AsBaCd2P (P4mm, No. 99); DFT-r2SCAN; energy of formation -0.64 eV per atom
As2Co2TiZr (P-4m2, No. 115); PET-OMat-S+D3(BJ) (machine-learned potential); energy of formation -0.89 eV per atom
SmCo4Cd2 (Fmmm); DFT-PBE; energy of formation 0.13 eV per atom
C3Hf2Pb3Sn2 (R3m, No. 160); DFT (LDA); energy of formation 0.97 eV per atom
C5Si4Ti2 (R-3m, No. 166); rev-vdW-DF2 (remark: doubtful: it includes the strain energy of another functional's geometry); energy of formation -0.25 eV per atom
MgO8Zn7 (P3m1, No. 156); DFT-PBE (remark: doubtful: it includes the strain energy of another functional's geometry); energy of formation -1.58 eV per atom
O2OsS2Sr2 (Imm2, No. 44); DFT-PBE; energy of formation -1.48 eV per atom
Ni2ScV (P4/mmm, No. 123); DFT (LDA) (remark: doubtful: it includes the strain energy of another functional's geometry); energy of formation -0.22 eV per atom